[HSE] YIn2Al (P4/mmm) (remark: doubtful): average DOS within approximately ±0.2 eV of the Fermi level = 0.450 states/eV per atom, average v_F = 5.656 10⁵ m/s
[rVV10] SnSeTe (P-3m1), (0001)-plane biaxial strain: -3%: average DOS within approximately ±0.2 eV of the Fermi level = 0.531 states/eV per atom, mean in-plane stress σ_∥ (positive = tensile) = -0.128 GPa
[r²SCAN] ScZr2ZnCu2Al3 (Amm2): average DOS within approximately ±0.2 eV of the Fermi level = 0.340 states/eV per atom
[LDA] NbRuAl2 (P4/mmm): average DOS within approximately ±0.2 eV of the Fermi level = 0.570 states/eV per atom, average v_F = 4.138 10⁵ m/s
[HSE] TiCoAl (I4mm), uniaxial [001] strain of -1.5%, laterally clamped: average DOS within approximately ±0.2 eV of the Fermi level = 0.556 states/eV per atom, average v_F = 3.079 10⁵ m/s, E(ε) − E(0) = 2.248 meV atom⁻¹, uniaxial tensile stress (negative in compression) = -3.575 GPa
[HSE] BaRuAs (P4/nmm), at the lattice parameters of BaRuP: average DOS within approximately ±0.2 eV of the Fermi level = 0.499 states/eV per atom
[HISS] SbRh3 (Pm-3m): average DOS within approximately ±0.2 eV of the Fermi level = 0.211 states/eV per atom, average v_F = 5.174 10⁵ m/s
[vdW-DF3-opt1] Ba2O5I (C2): average DOS within approximately ±0.2 eV of the Fermi level = 0.480 states/eV per atom
[GGA-PBEsol] Co5Pd (P-3m1), under 5 GPa pressure: average DOS within approximately ±0.2 eV of the Fermi level = 1.072 states/eV per atom, spin polarization ratio near the Fermi energy = -69.96 %, max. atomic spin moment m_s = 1.754 μB
[HISS] NbTiSi (P-62m): average DOS within approximately ±0.2 eV of the Fermi level = 0.363 states/eV per atom
[optB88-vdW] YZr2N3 (I4/mmm): average DOS within approximately ±0.2 eV of the Fermi level = 0.274 states/eV per atom
[r²SCAN] tau-MnAl (P4/mmm), +1% uniaxial strain along [100]: average DOS within approximately ±0.2 eV of the Fermi level = 0.518 states/eV per atom, average v_F = 5.270 10⁵ m/s, spin polarization ratio near the Fermi energy = -45.67 %, max. atomic spin moment m_s = 2.875 μB, E(ε) − E(0) = 0.912 meV atom⁻¹, uniaxial tensile stress (negative in compression) = 2.082 GPa [experiment: unstrained MnAl (τ, P4/mmm): ordered moment 1.94 μB (for Mn)]
[LDA] Ti4B2PSe (P-6m2): average DOS within approximately ±0.2 eV of the Fermi level = 0.570 states/eV per atom
[SG4] Ti3WPd2 (Cmmm), under 1.5 GPa pressure: average DOS within approximately ±0.2 eV of the Fermi level = 0.935 states/eV per atom
[GGA-PBEsol] ordered YP0.75Sb0.25 (Cmmm): average DOS within approximately ±0.2 eV of the Fermi level = 0.131 states/eV per atom
[PBEsol+SOC] Ag2RuBr6 (Fm-3m) (remark: not the ground state): average DOS within approximately ±0.2 eV of the Fermi level = 0.512 states/eV per atom, max. atomic spin moment m_s = 1.221 μB, maximum absolute site-resolved orbital moment m_orb = 0.123 μB